DFT results

Formula; Space group; Method; Remark; Mixing enthalpy with respect to F-43m InP and F-43m GaP [meV per atom]
CuAu-ordered GaInP2; -; WC; doubtful: it includes the strain energy of another functional's geometry; 24.33
GaIn3P4; No. 215; LDA; -; 12.86
luzonite-type InGa3P4; P-43m; GFN1-xTB (tight binding); -; -97.55